PBEsol gives tetragonal TiRh4Zn2Ge (space group I4mm) a bulk modulus of 215 GPa.
r2SCAN gives ZnAl4Sb4S (space group R3m) a volume of 27.7 Å³/atom.
r2SCAN+D3(BJ)-ATM predicts that rhombohedral SrZnGe2O6 (space group R-3) has a formation energy of -2.11 eV/atom.
PBEsol gives a sheet of SnS2 (under an in-plane biaxial strain of +1%) an electron affinity of 5.28 eV.
EAM (force field) gives rhombohedral TiTaCo3Cu (space group R3m) an elastic constant C44 of 62.35 GPa, a Poisson's ratio (Hill average) of 0.325, a longitudinal speed of sound in a polycrystal of 5.148 km/s, a transverse speed of sound in a polycrystal of 2.620 km/s and an elastic Debye temperature of 371.1 K.
r2SCAN predicts that trigonal TaNb2MoCo8 (space group P3m1) (external pressure of 2.5 GPa) has a density of states within about 0.4 eV of the Fermi level of 1.133 states/eV per atom, a spin polarisation near the Fermi level of -25.54 % and a largest spin moment on one atom of 1.738 μB.
r2SCAN predicts that monoclinic GeSnO4 (space group C2) has a formation energy of -1.59 eV/atom.
PET-MAD-S 1.6 (machine-learned potential) predicts that trigonal Hf6NO (space group P-3) (biaxially strained by +2% in the (0001) plane, cell otherwise fixed) has an energy relative to the unstrained cell of 13.98 meV/atom and a mean in-plane stress, positive in tension of 6.279 GPa.
HISS gives hexagonal UPd2Al3 (space group P6/mmm) (remark: not the ground state) a net magnetic moment of 0.46 μB/atom.
rVV10 gives KScSeTe (space group R3m) a calculated band gap of 0.82 eV.
PBEsol predicts that cubic Sr3CdO4 (space group Pm-3m) has a bulk modulus of 101 GPa.
HSE12s predicts that trigonal Cr2PdTe6 (space group P-31m) (uniaxial strain ∥ [11-20]: +1%) has a largest spin moment on one atom of 3.313 μB.
LDA predicts that C2As4O4Se3 (space group C2/c) has a calculated smallest direct gap of 0.558 eV.
r2SCAN+D3(BJ) gives triclinic C2H2BClF3N (space group P-1) (external pressure of 0.5 GPa) a calculated smallest direct gap of 5.048 eV.
r2SCAN predicts that cubic Cs2ThBr6 (space group Fm-3m) has a volume of 40.2 Å³/atom.
WC gives tetragonal BaLaTi2N5 (space group P4/mmm) (remark: doubtful: it includes the strain energy of another functional's geometry) a formation energy of -1.49 eV/atom.